First-principles data

Within r2SCAN, for the best-conducting or the mean polarisation, Ca$_2$Zn$_{17}$ (No. 166) is found to have an E$_{pl}$ of the lowest plasmon mode (best-conducting or average polarization) of 12.00 eV.

YMg$_5$Al$_9$C$_{10}$ (No. 1) was studied in r2SCANh, where its cell volume per atom equals 11.8 Å³ per atom.

The (110) surface of γ-TeO2 (P212121) was studied in DFT-r2SCAN, where its surface energy σ equals 0.35 J/m^2.

Within DFT-r2SCAN, Zr$_2$CoCuSn$_2$ (No. 115) (temperature: 300) is found to have a r2SCAN BTE lattice thermal conductivity along c at room temperature of 11.12 W m⁻¹ K⁻¹.

tungsten(IV) telluride (No. 160) was studied in HSE06+D3, of the electrons alone, at long wavelengths, where its n$_{max}$ − n$_{min}$ equals 0.932 and its RI equals 3.910.

Within r2SCAN+rVV10, Sr$_2$BiI (No. 166) (temperature: 300) is found to have a maximum directional lattice thermal conductivity at room temperature from the Boltzmann transport equation with r2SCAN of 1.14 W m⁻¹ K⁻¹, a direction-averaged phonon thermal conductivity of the isotopically pure crystal at room temperature from the Boltzmann transport equation with r2SCAN of 1.05 W m⁻¹ K⁻¹, a relative weight of four-phonon processes in the scattering of heat-conducting phonons at room temperature (r2SCAN Boltzmann transport) of 16.4 %, a phonon mean free path at which the normalized cumulative κ$_L$ reaches 0.5 (BTE with r2SCAN, T = 300 K) of 14.6 nm, an a-axis lattice thermal conductivity at room temperature (r2SCAN, phonon BTE) of 1.14 W m⁻¹ K⁻¹ and a κ$_L$ along b at room temperature (r2SCAN, phonon BTE) of 1.14 W m⁻¹ K⁻¹.

Within DFT-r2SCAN, InGa10N11 (Imm2) is found to have a net spin moment of 0.00 μ_B/atom.

WMo$_2$O$_6$ (No. 136) (temperature: 300) was studied in Boltzmann equation in r2SCAN+U (remark: without scattering by spins), where its average lattice thermal conductivity at room temperature (r2SCAN+U) equals 25.8 W m⁻¹ K⁻¹, its κ$_{lat}$ along the lowest-conductivity axis (T = 300 K, BTE, r²SCAN+U) equals 23.96 W m⁻¹ K⁻¹ and its lattice thermal conductivity anisotropy κ$_{max}$/κ$_{min}$ at room temperature (r2SCAN+U, BTE) equals 1.11.